Calculated properties

Calculations on Zr substituting for Ta in TaNbO5 in P2/m (1 in 4) with r2SCAN meta-GGA (remark: doubtful) yield a substitution energy of 0.97 eV. With DFT (PBEsol), we obtain for bromine substituting for sulfur in rhombohedral chromium(III) sulfide (1 of 18 replaced) a substitution energy of 0.59 eV. With DFT (PBE), we obtain for cadmium substituting for silver in rhombohedral LiAgTa2O6 in R3 (1 of 4 replaced) (remark: doubtful: it includes the strain energy of another functional's geometry) a substitution energy of -0.26 eV. Calculations on N substituting for C in SnSi3C4 in P-43m (1 in 16) with TPSS (remark: doubtful: it includes the strain energy of another functional's geometry) yield a substitution energy of -0.04 eV. Calculations on oxygen substituting for nitrogen (next to 4 Ga) in trigonal Ga2AlN3 in P3m1 (+4.5% biaxial strain in the (0001) plane (cubic {111}), 1 in 12 substituted) with DFT (PBEsol) yield a substitution energy of -1.01 eV. Calculations on silicon substituting for nitrogen in beta-gallium nitride (1 of 16 replaced) with RPBE (remark: doubtful: it includes the strain energy of another functional's geometry) yield a substitution energy of 4.60 eV. With SevenNet-l3i5 (machine-learned potential), we obtain for titanium substituting for zirconium in cubic ZrNi4Zn in F-43m (1 of 4 replaced) a substitution energy of 0.41 eV. With SevenNet-0 (machine-learned potential), we obtain for aluminum substituting for germanium in hexagonal Ge3Si3N8 in P-6 (1 of 6 replaced) a substitution energy of -1.53 eV. With r2SCAN meta-GGA, we obtain for aluminum substituting for germanium (4-fold site) in rhombohedral Ge5SiN8 in R-3m (1 of 10 replaced) a substitution energy of -1.05 eV. Calculations on titanium substituting for zirconium in tetragonal Zr2TaC2N in I4/mmm (1 of 10 replaced) with r2SCAN meta-GGA yield a substitution energy of 0.17 eV. Calculations on zinc substituting for gallium in trigonal GaAlBAs3 in P3m1 (1 of 9 replaced) with r2SCAN meta-GGA yield a substitution energy of 0.69 eV. With SevenNet-l3i5 (machine-learned potential), we obtain for oxygen at a substitutional site in diamond cubic silicon (1 of 54 replaced) a substitution energy of -0.02 eV. With r²SCAN+rVV10, we obtain for antimony substituting for bismuth (site 2 of 2) in tetragonal YScPt2Bi2 in P-4m2 (1 of 8 replaced) a substitution energy of -0.70 eV. Calculations on mercury substituting for indium in zinc-blende indium phosphide in F-43m (1 of 16 replaced) with r2SCAN meta-GGA (remark: doubtful) yield a substitution energy of 1.77 eV. Calculations on Tl substituting for In in InAl3C3 in P-6m2 (1 in 4) with DFT (PBE) yield a substitution energy of 0.52 eV. Calculations on copper substituting for aluminum in CsCl-type AlRh (1 of 16 replaced) with MACE-MPA-0 (machine-learned potential) yield a substitution energy of 1.67 eV. Calculations on Na substituting for Zr in ZrV2 in I41/amd (under +2.4% of biaxial strain in the (001) plane, 1 in 8) with DFT (PBEsol) yield a substitution energy of 2.98 eV. Calculations on Pb substituting for Cu in Cu in Fm-3m (1 in 27) with PET-OMat-S (machine-learned potential) yield a substitution energy of 1.43 eV. With SevenNet-l3i5+D3(BJ) (machine-learned potential), we obtain for Al substituting for Pb in PbCdI4 in R-3m (1 in 4) a substitution energy of 0.33 eV. With DFT (PBE), we obtain for tin substituting for indium in tetragonal InAlN2 in I-42d (1 of 8 replaced) a substitution energy of 0.93 eV. With r2SCAN meta-GGA, we obtain for yttrium substituting for lanthanum (site 2 of 2) in monoclinic La3Al11 in C2/m (1 of 6 replaced) (remark: doubtful: it includes the strain energy of another functional's geometry) a substitution energy of 0.22 eV. Calculations on germanium substituting for arsenic (site 4 of 4) in monoclinic GaAl4As4Sb in Cm (1 of 12 replaced) with PET-OMat-S (machine-learned potential) yield a substitution energy of 1.38 eV. With SevenNet-0 (machine-learned potential), we obtain for titanium substituting for vanadium (5-fold site) in trigonal AlVC2 in P3m1 (biaxially strained by +2% in the ordered crystal's own (0001) plane, 1 out of 8) a substitution energy of -0.76 eV. Calculations on phosphorus substituting for nitrogen in rock-salt titanium nitride (1 of 16 replaced) with MACE-MPA-0 (machine-learned potential) yield a substitution energy of 2.61 eV. Calculations on sulfur substituting for tellurium (next to 2 Bi and 1 Sb) in triclinic Sc2BiSbSe4Te2 in P1 (1 of 6 replaced) with MACE-MPA-0+D3(BJ) (machine-learned potential) yield a substitution energy of -0.35 eV. Calculations on tin substituting for antimony (site 2 of 2) in a sheet of GeSb2SeTe3 (in-plane ε_xx = ε_yy = +1%, 1/8 substitution) with MACE-MPA-0 (machine-learned potential) yield a substitution energy of -0.38 eV. Calculations on titanium substituting for vanadium in AlB2-type vanadium diboride (1 of 8 replaced) with PBE+rVV10L (remark: doubtful: it includes the strain energy of another functional's geometry) yield a substitution energy of -0.91 eV. With PET-OMat-S (machine-learned potential), we obtain for Nb substituting for Sn in SnMoS2Se2 in P3m1 (1 in 4) (remark: doubtful: it includes the strain energy of another functional's geometry) a substitution energy of -2.51 eV. Calculations on Lu substituting for Ca in SrCaF4 in P4/mmm (1 in 4) with DFT (PBE) (remark: doubtful) yield a substitution energy of 2.41 eV. Calculations on aluminum substituting for silicon in rhombohedral ZrSiC2 in R3m (1 of 7 replaced) with DFT-LDA (remark: doubtful: it includes the strain energy of another functional's geometry) yield a substitution energy of 0.78 eV. With DFT (PBE), we obtain for phosphorus substituting for selenium (site 2 of 3) in trigonal Hg2SSe in P3m1 (1 of 9 replaced) a substitution energy of 1.27 eV. Calculations on B substituting for C in a sheet of C (1 in 54) with r²SCAN+D3(BJ) (remark: doubtful) yield a substitution energy of 0.61 eV.